{"compound": "GaAs", "space_group": "F-43m", "system": "Ge on Ga's site at the As core of the 90° Shockley partial, Burgers vector 1/6⟨112⟩, line along ⟨110⟩, glide plane (111), core structure: glide set, with the double-period reconstruction, one defect per 16.0 Å of line", "method": "HSE06 on r²SCAN geometries", "remark": "the same calculation in r2SCAN missed its lab check in Si; includes the potential of a charged line, which depends on the cell", "Eb to the dislocation (Eb > 0 attractive), EF − E_VBM = 0.25 eV [eV]": -0.04, "Eb to the dislocation (Eb > 0 attractive), EF − E_VBM = 1.11 eV [eV]": 1.44}
{"compound": "monoclinic O2Zr", "system": "Cl_{O}–Ta_{Zr} center, charge +1, spin 1/2, on the O site with 3 Zr at a mean 2.09 Å, about C1 symmetry, nucleus: Zr with 7 O at 2.05 to 2.26 Å, 3.49 Å from the atom with the most spin", "method": "r²SCAN on HSE06 geometries", "remark": "hardly checked against measurements for such a metal; the isotropic part is numerically unsure by about 3 MHz; the isotropic part lacks core polarization; in a test radical the isotropic part was over 25% off the all-electron value", "a_iso(⁹¹Zr) [MHz]": -5.47}